Calculated properties

[PBEsol on HSE06 geometries] sinoite (disilicon dinitride oxide), Cr at the Si position (Cr_Si), charge 0, spin 1, about C1 symmetry, nucleus: Cr with 1 O at 1.73 Å and 3 N at 1.82 to 1.84 Å, part of the defect and with the most spin (remark: transition-metal guests' couplings missed their lab check; the orbital term is left out, and may be large): ⁵³Cr isotropic hyperfine parameter a = 20.6 MHz, chromium-53 anisotropic hyperfine coupling T (A∥ = a_iso + 2T) = 7.09 MHz